[an independent-particle absorption spectrum (r2SCAN, shifted to HSE06's gap)] Br2ClGaO6 in #1, gap: HSE06, wavelength: 589, thickness: 500: Abbe number = 28.8
[DFT-HSE06] cubic perovskite potassium magnesium fluoride: calculated band gap = 9.4 eV
[isotropic Eliashberg theory in PBEsol] Ca2GaHg in #225: superconducting temperature by isotropic Eliashberg theory = 0.4 K
[Boltzmann equation in PET-MAD, on a structure that the potential relaxed and DFT didn't] LaAgO3 in Pnma, temperature: 300: mean lattice thermal conductivity at 300 K by the Boltzmann equation in a learned potential = 5.12 W/(m K), lattice thermal conductivity in its best direction at 300 K by the Boltzmann equation in a learned potential = 7.56 W/(m K), lattice thermal conductivity in its worst direction at 300 K by the Boltzmann equation in a learned potential = 3.15 W/(m K), ratio of the best direction's lattice thermal conductivity to the worst's at 300 K by the Boltzmann equation in a learned potential = 2.40, mean lattice thermal conductivity with one isotope of each element at 300 K by the Boltzmann equation in a learned potential = 5.14 W/(m K), mean width of the phonons, as a share of their frequency, at 300 K by the Boltzmann equation in a learned potential = 2.0 %
[DFT-PBEsol] RbTaO3 in R3m: density = 7.98 g/cm³
[DFT-r2SCAN] barium selenite in #62, non-spin-polarized: volume = 18 Å³/atom
[DFT-HSE06] F4SrTl2 in #139: net moment = 0.0 μB/atom
[r2SCAN, from the optical spectrum] Au2GaInMg2 in #115: plasma energy of the free electrons = 7.35 eV
[DFT-HSE06] InK2Li3O4 in #2: calculated least direct gap = 4.17 eV
[DFT-r2SCAN] Hg2O8Pt3 in #166: net moment = 0.0 μB/atom
[DFT-r2SCAN] Ag4InLi3 in #229: calculated band gap = 0.0 eV
[HSE06, of the electrons alone, at long wavelengths] indium(I) tetrafluoroborate in #216: birefringence = 0.000, refractive index = 1.470
[r2SCAN+rVV10] Cl5InSn2 in #140: calculated Kane energy of the transition across the least direct gap = 0.00 eV
[r2SCAN+rVV10, averaged at 300 K] Cl3CsCu2 in #63: mean hole mass = 16.65 mₑ
[r2SCAN+rVV10] Br2LiPr in #194: density = 5.30 g/cm³, energy above competing phases = 48 meV/atom, states at Fermi level = 0.14 per eV per atom
[r2SCAN+rVV10 with independent particles and HSE06's gap, at long wavelengths] BaCuScTe3 in #63: long-wave birefringence by independent particles = 0.201, long-wave refractive index by independent particles = 3.00